DFT results

According to DFT (PBEsol), In3GaAlAsSb4 (space group Pm) has a volume of 30.8 Å3/atom.
At the r2SCAN+SOC level, a (100) slab of TaNb6Mo2 (space group C2/m) (19.5 Å film) shows a calculated band gap E_g of 0.00 eV.
At the DFT (PBEsol) level, a neutral Mn-on-Pd antisite in MnPdCu4 (space group F-43m) (24-atom cell) shows a N(E) within ~0.4 eV of E_F of 0.536 states/eV per atom, a spin polarization ratio near the Fermi energy of -26.64 %, a total spin moment per cell of 20.71 μ_B and a highest spin magnetic moment among all atomic sites of 3.896 μ_B.
According to DFT (PBEsol), ZrSe2 (space group Pca21) has a ΔH_f of -1.24 eV atom⁻¹.
According to rMS-RPBEl, a neutral Ge-on-Al antisite (4-fold site) in LaAgAl4Ge2 (space group R-3m) (32-atom cell, from the pure elements) (remark: doubtful: it includes the strain energy of another functional's geometry) has an energy of formation of 0.89 eV.
At the HSE06+D3(BJ) level, Hf4NbS10 (space group C2/m) shows a N(E) within ~0.4 eV of E_F of 0.183 states/eV per atom.
At the DFT (PBEsol) level, Ru2ZnAl3 (space group P4/mmm) shows a ΔH_f of -0.52 eV atom⁻¹.
According to vdW-DF3-opt2, CdZnGe2As4 (space group I-4) has a ΔH_f of -0.08 eV atom⁻¹.
At the r2SCAN meta-GGA level, a neutral yttrium antisite on the aluminum site (Y_Al) in CaY2AlO (space group P4/mmm) (30-atom cell) shows a mean outward displacement of first-shell atoms from the defect site of 0.046 Å and a displacement d_max of the most displaced host atom of 0.093 Å.
At the HSE06 hybrid DFT level, a (010) slab of BaPdO3 (space group C2/m) (11.3 Å film) shows a surface energy γ of 0.71 J m-2.
At the r2SCAN meta-GGA level, the (100) surface of MgGa2Al2 (space group I4/mmm) (6.2 Å film) shows a surface energy γ of 0.85 J m-2.
According to TM, a (001) slab of Ga4SiO8 (space group C2/m) (15.1 Å film) (remark: doubtful: it includes the strain energy of another functional's geometry) has a surface energy γ of 1.66 J m-2.
According to DFT (PBEsol), Zr2TaC2N (space group P3m1) (remark: without LO-TO splitting) has a highest Γ-point phonon frequency of 607 cm-1.
At the r2SCAN meta-GGA level, a (110) slab of MgRhCuSn (space group F-43m) (8.9 Å film) shows a work function φ of 4.08 eV.
At the HSE12 level, a 2D slab of AlB3N2P2 (space group Cm) (1 layer) (remark: doubtful) shows an electron affinity of 3.17 eV.
At the r2SCAN meta-GGA level, a neutral gold antisite on the magnesium site (Au_Mg) in SrMg2YAu4 (space group R-3m) (32-atom cell) (remark: doubtful: a reported test of magnetic order or of stability may not show what is said of it) shows a displacement d_max of the most displaced host atom of 0.971 Å.